Simulation summary

C-type Y2O3, Fe(Y), charge +1, spin 2, on the Y site with 6 O at a mean 2.28 Å, about Ci symmetry, nucleus: O with 1 Fe at 1.94 Å and 3 Y at 2.37 to 2.43 Å, 1.94 Å from the atom with the most spin, mean of 2 alike; PBEsol on HSE06 geometries; isotropic ¹⁷O hyperfine constant A_iso: -3.21 MHz; anisotropic ¹⁷O hyperfine coupling constant b (A∥ = a + 2b): 2.74 MHz; C_Q(¹⁷O): -4.38 MHz; Voronoi spin population of the atom: 0.085 electrons
monoclinic ZrO2 (P21/c), Nb on Zr's site next to a vacancy of O, charge -1, spin 1, on the O site with 4 Zr at a mean 2.21 Å, about C1 symmetry, nucleus: O with 2 Zr at 2.01 to 2.09 Å and 1 Nb at 2.14 Å, 2.14 Å from the atom with the most spin; r2SCAN on HSE06 geometries (remark: in a test radical the isotropic part was over 25% off the all-electron value); isotropic ¹⁷O hyperfine constant A_iso: -1.37 MHz; anisotropic ¹⁷O hyperfine coupling constant b (A∥ = a + 2b): -1.38 MHz